[RPA@r²SCAN] Ru3Ni (space group Imm2): enthalpy of formation = 0.13 eV/atom
[MACE-MPA-0 (machine-learned potential)] Pb2MgSTeSe (space group No. 8): enthalpy of formation = -0.68 eV/atom
[PBEsol] BeCdHgSe3 (space group No. 8): enthalpy of formation = -0.48 eV/atom
[PBEsol] Ta3TiC2Si2 (space group No. 156): enthalpy of formation = -0.69 eV/atom
[r2SCAN] LaYMn4Si4 (space group No. 65): enthalpy of formation = -0.57 eV/atom
[LDA] RuIrNi2Al4 (space group Pmm2) (remark: doubtful: it includes the strain energy of another functional's geometry): enthalpy of formation = -0.75 eV/atom
[PET-MAD-S 1.6+D3(BJ) (machine-learned potential)] CsMg2Cd2As3 (space group No. 99): enthalpy of formation = -0.60 eV/atom
[TM] PtPdSb4 (space group P4/mmm) (remark: doubtful: it includes the strain energy of another functional's geometry): enthalpy of formation = -0.27 eV/atom
[PET-MAD-S 1.6 (machine-learned potential)] Pb3Zn3S2Se4 (space group No. 156): enthalpy of formation = -0.65 eV/atom
[vdW-DF-cx] Au8Ag3 (space group No. 12): enthalpy of formation = -0.04 eV/atom
[LDA] AgRhSi2 (space group No. 11) (remark: doubtful: it includes the strain energy of another functional's geometry): enthalpy of formation = -0.28 eV/atom
[PBEsol] Hf2Pd3Si4 (space group No. 164): enthalpy of formation = -0.36 eV/atom
[rVV10] C10H12N4O5Te (space group No. 1): enthalpy of formation = -0.37 eV/atom
[vdW-DF-cx] MoTlOF2 (space group No. 123) (remark: doubtful): enthalpy of formation = -1.73 eV/atom
[HSE06] YCu2Sn2 (space group No. 129): enthalpy of formation = -0.42 eV/atom
[SevenNet-l3i5 (machine-learned potential)] In2Ga2STe5 (space group Cm): enthalpy of formation = -0.35 eV/atom
[r2SCAN] FeCdSn5 (space group No. 40): enthalpy of formation = 0.26 eV/atom
[PET-OMat-S (machine-learned potential)] SrCaIr2Al6 (space group No. 38): enthalpy of formation = -0.51 eV/atom
[MS-PBEl] SbGaO3 (space group No. 62) (remark: doubtful: it includes the strain energy of another functional's geometry): enthalpy of formation = -1.29 eV/atom
[OFR2] Zr2Si (space group P63/mmc): enthalpy of formation = -0.61 eV/atom; vs measured: Zr2Si (I4/mcm): formation enthalpy = -208.36 kJ/mol (298 K)
[PET-OMat-S (machine-learned potential)] TiCo5Pt4 (space group No. 123): enthalpy of formation = -0.07 eV/atom
[MS-B86bl] 6H-SiC (space group P63mc), started as P63mc (form 1): enthalpy of formation = -0.28 eV/atom; vs measured: formation enthalpy = -65.2 kJ/mol (6H, 298 K)
[TM] Mg3RuPd2Sn3 (space group No. 189) (remark: doubtful: it includes the strain energy of another functional's geometry): enthalpy of formation = -0.47 eV/atom
[HSE06] Mg2GdPt9 (space group R-3m) (remark: doubtful: it includes the strain energy of another functional's geometry): enthalpy of formation = -0.71 eV/atom